Niobium at the germanium position in tetragonal germanium dioxide (substitution level 1/8) was studied in HSE06, where its theoretical largest gap near EF equals 2.131 eV, its theoretical energy gap between occupied and unoccupied states equals 1.281 eV, its total magnetization of the cell equals 1 μB and its largest atomic spin magnetic moment equals 0.774 μB. As measured, undoped GeO2 (rutile, P42/mnm) has a band gap of 4.68 eV. A neutral magnesium-on-palladium antisite (site 2 of 5) in Mg1 Pd14 Ti1 (P4/mmm) (relative to the pure elements, supercell of 32 atoms) was studied in WC (remark: doubtful: it includes the strain energy of another functional's geometry), where its formation enthalpy equals -1.96 eV. A neutral oxygen vacancy (5-fold site) in Bi1 C2 O3 (C2/m) (relative to the pure elements, supercell of 36 atoms) was studied in PBEsol+D3(BJ) (remark: doubtful: it includes the strain energy of another functional's geometry), where its formation enthalpy equals 3.53 eV. Within HSE12s, a (11-20)-oriented surface of Cr3 N1 (P6_322) (9.2 Å thick film) is found to have a work function φ of 3.63 eV. Cadmium at the indium position (site 1 of 2) in ordered In0.5Ga0.5As (Pmm2) (substitution level 1/6) was studied in LDA, where its theoretical energy gap between occupied and unoccupied states equals 0.000 eV. TiO2 (P63/mmc) was studied in HSE06, where its density equals 1.843 g/cc, its nearest-neighbor distance averaged over all atoms equals 1.801 Å, its a-axis length equals 5.884 Å, its unit-cell parameter c equals 9.597 Å and its Ti–neighbour distance averaged over the 4 closest atoms equals 1.801 Å. In the lab, TiO2 (rutile, P42/mnm) shows a density of 4.25 g/cm³ (synthetic). A (10-10)-oriented surface of In1 Pd4 Sc2 Y1 (R-3m) (6.7 Å thick film) was studied in r²SCAN, where its DOS within ~0.2 eV of EF equals 0.692 states/eV per atom. Au substituting for Ta in TaSi2 (P3112) (1 in 9) was studied in r²SCAN, where its DOS within ~0.4 eV of EF equals 0.285 states/eV per atom. Cu1 Zn8 (I4/mmm) was studied in PBEsol, where its DOS within ~0.2 eV of EF equals 0.326 states/eV per atom. Within HISS, a (11-20)-oriented surface of N4 Ti2 V1 Zr1 (R-3m) (7.5 Å thick film) (remark: doubtful: it includes the strain energy of another functional's geometry) is found to have an E_surf of 2.61 J/m^2. Magnesium at the indium position (6-fold site) in In3 Pt2 (P-3m1) (substitution level 1/18) was studied in PBEsol, where its DOS within ~0.4 eV of EF equals 0.244 states/eV per atom. Within rev-vdW-DF2, a (101)-oriented surface of Al1 Pt5 (P4/mmm) (10.8 Å thick film) (remark: doubtful: it includes the strain energy of another functional's geometry) is found to have an E_surf of 1.92 J/m^2.